Task: estimate the LDA result for In6PSb5 [#21] (at 2 GPa).
Answer: average volume per atom 30.9 Å³/atom